{"formula": "O3-LiVO2", "xc": "r2SCAN+U", "density [g/cm³]": 4.17, "energy above competing phases [meV/atom]": -46, "experiment": "density = 4.4 g/cm³"}
{"formula": "ZrSBr", "sg": "Pmmn", "xc": "r2SCAN+rVV10", "volume [Å³ per atom]": 24}
{"formula": "K5LaTe8", "sg": "I-4", "xc": "r2SCAN+rVV10", "formation energy [eV per atom]": -1.0}
{"formula": "PaAs", "sg": "Fm-3m", "xc": "PBEsol, Reuss's bound at 300 K", "Reuss bulk modulus at 300 K by PBEsol [GPa]": 122.8}
{"formula": "CrSiSe3", "sg": "R-3", "xc": "r2SCAN+rVV10", "largest atomic moment [μB]": 2.92, "magnetisation [T]": 0.00, "lead of parallel spins over the best other order [meV per magnetic atom]": -4}
{"formula": "LiMgCuBe3", "sg": "R-3m", "xc": "DFT-r2SCAN", "calculated band gap [eV]": 0.0}
{"formula": "Na2PdAg3", "sg": "R-3m", "xc": "PBEsol with the coupling to phonons", "Sommerfeld coefficient γ [mJ/(mol K²)]": 4.21}
{"formula": "LiIn3", "sg": "P6_3/mmc", "xc": "r2SCAN, from the optical spectrum", "plasma energy of the free electrons [eV]": 7.65}
{"formula": "2H-niobium(IV) selenide", "sg": "P6_3/mmc", "xc": "DFT-r2SCAN", "remark": "the magnetic order is undecided", "net magnetic moment [μB per atom]": 0.3}
{"formula": "PaTiTc2", "sg": "Fm-3m", "xc": "DFT-r2SCAN", "volume [Å³ per atom]": 17}
{"formula": "K2PdAs2", "sg": "Cmcm", "xc": "DFT-r2SCAN", "electronic permittivity": 7.29, "lowest optical vibration at Γ [cm⁻¹]": 45, "highest vibration at Γ, with the longitudinal shift [cm⁻¹]": 287}
{"formula": "Sc2ZrP2H2", "sg": "R-3m", "xc": "DFT-r2SCAN", "density [g/cm³]": 3.97, "energy above competing phases [meV/atom]": 21, "cohesive energy [eV/atom]": 4.84, "states at Fermi level [per eV per atom]": 0.21}
{"formula": "Ga(NH2)F2", "sg": "Cmc2_1", "xc": "r2SCAN+rVV10", "calculated band gap [eV]": 5.4}
{"formula": "Zr4TiTe4", "sg": "I4/m", "xc": "r2SCAN+rVV10", "formation energy [eV per atom]": -0.9}
{"formula": "Ti2TaPd", "sg": "P4/mmm", "xc": "DFT-r2SCAN", "net magnetic moment [μB per atom]": 0.0}
{"formula": "Rb2Te5", "sg": "Cmcm", "xc": "r2SCAN+rVV10", "formation energy [eV per atom]": -0.6}